Simulation summary

compound; space group; case; method; remark; result
Pb2CaFeO4; Pmmm; -; DFT (PBEsol); -; "density ρ 7.791 g/cm³; mean NN distance 2.123 Å; unit-cell parameter a 3.505 Å; unit-cell parameter b 4.272 Å; cell length c 8.176 Å; average distance from the Pb site to its 8 nearest neighbors 2.729 Å"
Sc3Tl; Pm-3m; -; LDA+U; -; lowest optical-branch frequency at the BZ center (negative for an imaginary mode) 125.6 cm⁻¹
MoWS2Se2; P3m1; +1.5% isotropic strain within the (0001) plane; optB86b-vdW; -; hole effective mass mh* harmonically averaged over directions 0.723 m_0
MgHgSeTe; Pmm2; -; DFT (PBE); -; lowest optical-branch frequency at the BZ center (negative for an imaginary mode) 28.40 cm⁻¹
TaBiBa2O6; Pmm2; -; rev-vdW-DF2; -; heat of formation -2.65 eV atom⁻¹
AlGa3N2P2; P3m1; +0.8% biaxial strain in the (0001) plane; DFT (PBEsol); -; mean atomic volume 15.7 Å³/atom
Ga2Sr; P6/mmm; -; SevenNet-0 (machine-learned potential); -; mean atomic volume 26.3 Å³/atom
Ge11C; P3m1; -; MACE-MPA-0 (machine-learned potential); -; "Voigt–Reuss–Hill shear modulus 36.41 GPa; VRH Young's modulus 92.71 GPa; C11 126.4 GPa; C12 44.95 GPa; C13 35.33 GPa; C33 128.9 GPa"
Li; Fm-3m; +1% biaxial strain in the (111) plane; PET-MAD-S 1.6 (machine-learned potential); -; "strain-induced change in total energy 0.419 meV atom⁻¹; ⟨σ∥⟩ (tension positive) 0.329 GPa"
Ga2TlLa3In3; P-6; -; PET-OMAD-S (machine-learned potential); -; heat of formation -0.54 eV atom⁻¹
AgAuCsCl3; Ama2; -; DFT (PBE); -; first-shell Au bond distance (max.) 2.332 Å
InAlHgO2Se2; C2; -; SevenNet-l3i5 (machine-learned potential); -; lowest optical-branch frequency at the BZ center (negative for an imaginary mode) -29.30 cm⁻¹
ordered In1.5Ga0.5O3; R3; -1.6% isotropic strain within the (0001) plane; DFT (PBEsol); -; relative change in the (0001) interplanar spacing 1.630 %
Ta2O5; I4/mmm; -; MACE-MPA-0 (machine-learned potential); -; total energy with respect to the Cm structure 52.91 meV atom⁻¹
BaLiAs; P-6m2; -2.4% isotropic strain within the (0001) plane; RPBE; without LO-TO splitting; maximum zone-center phonon frequency (no LO-TO splitting) 366 cm⁻¹
ordered Hf0.75Ti0.25N; Pm-3m; -; DFT (PBE); -; heat of formation -1.67 eV atom⁻¹
CrSbO3; R3c; -; PBE+U; -; mean atomic volume 12.8 Å³/atom
InScO3; C2/m; -; revPBE; -; calculated E_gap 3.09 eV
ScBiSb2Te6; -; sheet, +1% biaxial strain in its plane; DFT (PBEsol); doubtful; ionization potential 4.92 eV
In3Ni4Au; P-6m2; -; DFT (PBEsol); -; heat of formation 0.31 eV atom⁻¹
Ru2WTiN2; P4mm; -; DFT-LDA; -; "density ρ 11.10 g/cm³; mean NN distance 1.993 Å; unit-cell parameter a 2.948 Å; cell length c 7.951 Å; mean first-shell distance ⟨R⟩ for the W site 1.957 Å"
AlRu2Ti; P4/mmm; -; DFT (PBEsol); -; "density of electronic states g(E) within roughly 0.2 eV on either side of the Fermi level 0.649 states/eV per atom; Fermi-surface average of vF 3.761 10⁵ m/s"
TlZnScC2; P-4m2; in the ScZnInC2 lattice; WC; -; calculated E_gap 0.00 eV
B20 CoSi; P213; -; DFT (PBE); -; lowest optical-branch frequency at the BZ center (negative for an imaginary mode) 187.7 cm⁻¹